## HgCuF₅ (C2/m)
vdW-DF2 results
remark: doubtful: the run may have ended in a false, metastable or unconverged electronic or spin state
max. atomic spin moment m_s: 0.002 Bohr magnetons

## TiAgF6 (P-1)
WC results
max. atomic spin moment m_s: 0.572 Bohr magnetons